Calculations on B3NiP5 (space group Pmma) with PBE yield a magnetic moment of 0.00 μB/atom.
Calculations on KNaO4S (space group P3m1) with r2SCAN yield a magnetic moment of 0.00 μB/atom.
With r2SCAN, we obtain for DyRh4Pb (space group F-43m) (remark: 4f moments left out) a magnetic moment of 0.00 μB/atom.
With HSE06+D3, we obtain for BeCN2 (space group R3m) a magnetic moment of 0.00 μB/atom.
With r2SCAN+rVV10, we obtain for Ba4CdS5 (space group R-3m) a magnetic moment of 0.00 μB/atom.
Calculations on NiPtZn2 (space group Pnma) with r2SCAN+rVV10 yield a magnetic moment of 0.00 μB/atom.
With vdW-DF-cx, we obtain for PbMg2I6 (space group R-3) a magnetic moment of 0.00 μB/atom.
Calculations on tricalcium diantimonide (space group P-3m1) with r2SCAN+rVV10 yield a magnetic moment of 0.00 μB/atom.
Calculations on In9KNi2 (space group P6/mmm) with PBE yield a magnetic moment of 0.00 μB/atom.
With r2SCAN, we obtain for Be2Ni (space group Fddd) a magnetic moment of 0.00 μB/atom.
Calculations on F6NaRb2Rh (space group Fm-3m) with r2SCAN+rVV10 yield a magnetic moment of 0.00 μB/atom.
With r2SCAN+rVV10, we obtain for Rb3K5Be8O12 (space group P1) a magnetic moment of 0.00 μB/atom.
With PBE, we obtain for AsBeK (space group P6_3/mmc) a magnetic moment of 0.00 μB/atom.
Calculations on NiSi2Y (space group Cmcm) with r2SCAN yield a magnetic moment of 0.00 μB/atom.
Calculations on Nd2MoO6 (space group I41/acd) with r2SCAN+rVV10 (remark: 4f moments left out) yield a magnetic moment of 0.00 μB/atom.
With PBE, we obtain for B6ReTi2 (space group P-6m2) a magnetic moment of 0.00 μB/atom.
Calculations on Mn2OI2 (space group I4/mmm) with HSE06 yield a magnetic moment of 0.00 μB/atom.
Calculations on orthorhombic dichromium boride with PBE yield a magnetic moment of 0.00 μB/atom.
With r2SCAN+U, we obtain for F8Fe3 (space group Cmmm) (remark: the magnetic order is undecided) a magnetic moment of 0.00 μB/atom.
With PBE, we obtain for Co17Sr2 (space group R-3m) a magnetic moment of 1.44 μB/atom.
Calculations on NiPt2In6 (space group I4/mmm) with r2SCAN yield a magnetic moment of 0.00 μB/atom.
With r2SCAN, we obtain for CrH6Li2 (space group P-62m) a magnetic moment of 0.00 μB/atom.
Calculations on N4SiThZn2 (space group I-42m) with HSE06 yield a magnetic moment of 0.00 μB/atom.
With HSE06, we obtain for Be3Se4Zn (space group I-42m) a magnetic moment of 0.00 μB/atom.
With r2SCAN, we obtain for F5KMo2O (space group I222) a magnetic moment of 0.00 μB/atom.
Calculations on rubidium calcium tribromide (space group Pnma) with r2SCAN+rVV10 yield a magnetic moment of 0.00 μB/atom.
Calculations on AsFeTi (space group F-43m) with r2SCAN yield a magnetic moment of 0.33 μB/atom.
With r2SCAN, we obtain for AsInIr4Sc (space group P4/mmm) a magnetic moment of 0.00 μB/atom.
Calculations on B3Re6Ta (space group P6_3mc) with r2SCAN yield a magnetic moment of 0.00 μB/atom.
With r2SCAN, we obtain for LaPt2Si2 (space group P4/nmm) a magnetic moment of 0.00 μB/atom.
With r2SCAN, we obtain for CdF4Mg (space group I4_1/a) a magnetic moment of 0.00 μB/atom.
With r2SCAN, we obtain for Ca3GdSi8 (space group P-4m2) a magnetic moment of 0.00 μB/atom.